Computed values

Rb₄HClBr₂ (P2/m), -2% [001] uniaxial strain by HSE06 -> longest Cl–neighbour distance in the first coordination sphere 3.306 Å, average transverse strain 0.612 %
Cl₃F (Cmc2₁), P = 6 GPa by HSE06+D3 -> longest Cl–neighbour distance in the first coordination sphere 1.967 Å, volume strain εV -33.73 %
CsVOBrCl₃ (P1), under biaxial strain of -2% in the (100) plane by r2SCAN -> longest Cl–neighbour distance in the first coordination sphere 2.289 Å, ε⊥ (normal to the (100) plane) 2.403 %
RbTaSCl4 (C2), +1% biaxial strain in the (010) plane by PBEsol -> longest Cl–neighbour distance in the first coordination sphere 2.368 Å, ε⊥ (normal to the (010) plane) -0.746 %
ordered LaBr₂I₀.₅Cl₀.₅ (Amm2), P = 1 GPa by r2SCAN -> longest Cl–neighbour distance in the first coordination sphere 2.834 Å, volume strain εV -7.001 %